First-principles data

At the r²SCAN level, the (10-10) surface plane of rhombohedral InScF₆ (R-3) (slab thickness = 4.9 Å) (remark: doubtful: the cells may differ in a second way, such as a distortion that only some of them made, so their differences needn't come from the stated change) shows a surface formation energy of 0.58 J/m^2.
According to PBE, a (0 1 0) slab of TiSi (No. 65) (12.6 Å thick) has a surface formation energy of 1.14 J/m^2.
According to PBEsol, a (1 0 0) slab of Y$_3$Au$_2$ (No. 127) (8.0 Å thick) has a surface formation energy of 1.31 J/m^2.
According to MEAM (force field), a (1 1 0) slab of B2 NiMn (12.2 Å thick) has a surface formation energy of 1.04 J/m^2.
According to PBE+D3(BJ), the (110) surface of zinc-blende BP (F-43m) (14.4 Å film) (remark: doubtful: it includes the strain energy of another functional's geometry) has a surface formation energy of 2.42 J/m^2.
According to PET-OMAD-S+D3(BJ) (machine-learned potential), the (11-20) surface of GaAlNP (P3m1) (6.9 Å film) has a surface formation energy of 0.83 J/m^2.
At the PW91 level, a (11$\bar{2}$0) slab of InGaNAs (No. 156) (7.1 Å thick) (remark: doubtful: it includes the strain energy of another functional's geometry) shows a surface formation energy of -0.20 J/m^2.
At the PBEsol level, a (1 0 0) slab of In$_3$NAs$_2$ (No. 119) (8.1 Å thick) shows a surface formation energy of 0.53 J/m^2.